* CaNi2H6 in P6/mmm: DFT (r2SCAN) electrons per atom (filled shells, Ni 3d) 8.9, band centre from the Fermi level (filled shells, Ni 3d) -2.06 eV, electrons per atom (filled shells, H 1s) 1.3, band centre from the Fermi level (filled shells, H 1s) -5.52 eV
* Mn3Pd5 in P4/mmm: DFT (r2SCAN) (remark: metallic, and in good metals electrons carry most of the heat) bulk over shear modulus 2.39, longitudinal sound speed 4.88 km/s, transverse sound speed 2.53 km/s, mean sound speed 2.83 km/s, Debye temperature 343 K, minimum lattice thermal conductivity 0.92 W/(m K)
* ZnPtNi4 in Cmmm: DFT (r2SCAN) (remark: metallic, and in good metals electrons carry most of the heat) bulk over shear modulus 2.44, longitudinal sound speed 5.18 km/s, transverse sound speed 2.67 km/s, mean sound speed 2.99 km/s, Debye temperature 391 K, minimum lattice thermal conductivity 1.1 W/(m K)
* Fe12CaB6 in R-3m: DFT (r2SCAN) electrons per atom (filled shells, Fe 3d) 6.7, band centre from the Fermi level (filled shells, Fe 3d) -2.91 eV, electrons per atom (filled shells, B 2p) 2.8, band centre from the Fermi level (filled shells, B 2p) -4.14 eV
* MnPb3Cl8 in C222: r2SCAN+U+rVV10 formation energy -1.4 eV/atom
* AlBiO3 in Pcca: DFT (r2SCAN) field gradient Vzz (Bi) -51.2 ×10²¹ V/m², field gradient's asymmetry (Bi) 0.09, quadrupole coupling size (Bi) 522 MHz, highest NQR line (Bi) 87.0 MHz, field gradient Vzz (Al) -1.39 ×10²¹ V/m², field gradient's asymmetry (Al) 0.19
* SnBi2F8 in C2/m: r2SCAN shifted to the HSE06 gap + SOC refractive index at 589 nm (at 27° from c) 1.92, refractive index at 589 nm (along b) 1.95, refractive index at 589 nm (at 14° from a) 1.95
* Ag2ZnGeS4 in Pmn21: hybrid DFT (HSE06) calculated least direct gap 1.90 eV, calculated band gap with spin-orbit coupling 1.90 eV; vs observed: Ag2ZnGeS4 (phase not stated): band gap 2.5 eV (powder); Ag2ZnGeS4 (tetragonal, I-42m): band gap 2.5 eV
* PdCuKSe5 in P21/m: DFT (r2SCAN) hole mass (at 17° from c) 1.1 m_e, hole mass (at 17° from the normal to the bc plane) 1.4 m_e, hole mass (along b) 1.7 m_e
* AgNiC2O6 in C2/c: r2SCAN+U electron density of states mass 11 m_e, effective density of conduction states at 300 K 9.6e+20 per cm³, distance to the next conduction band of its spin 0.00 eV, hole mass 4.1 m_e, hole density of states mass 3.9 m_e, effective density of valence states at 300 K 1.9e+20 per cm³
* Cu10ScY in Pmmm: DFT (r2SCAN) permittivity at 633 nm (ε1) -7.1, permittivity at 633 nm (ε2) 11
* SnZrSrRaO6 in F-43m: hybrid DFT (HSE06) calculated least direct gap 5.79 eV, calculated band gap with spin-orbit coupling 5.79 eV, calculated least direct gap with spin-orbit coupling 5.79 eV
* Al8Fe4Ti in I4/mmm: DFT (r2SCAN) resistivity times mean free path along worst axis 29.9 ×10⁻¹⁶ Ω m², spin polarisation of current 37 %
* RhCoCsF6 in Imma: hybrid DFT (HSE06) calculated least direct gap 2.68 eV
* V3WCr in C2/m: DFT (r2SCAN) volume 13 Å³/atom
* RhAg2NaF6 in R-3: r2SCAN shifted to the HSE06 gap onset of direct absorption at 1 per μm 4.35 eV, calculated onset above band gap 0.57 eV, onset of direct absorption at 10 per μm 5.25 eV, direct absorption at 589 nm 0.00 per μm, efficiency of an ideal solar cell 0.5 μm thick by direct absorption 0.0 %